LiCe3SiS7 (P63): theory against experiment

### Density
| source | value | notes |
|---|---|---|
| r²SCAN | 4.29 g/cm³ | calculated |
| experiment | 4.338 g/cm³ | hexagonal, calculated from lattice parameters |